r²SCAN0 predicts that Be2ZrF8 (No. 87) has a calculated least direct gap of 9.23 eV, a density of 3.06 g/cm³ and an energy above competing phases of 72 meV/atom.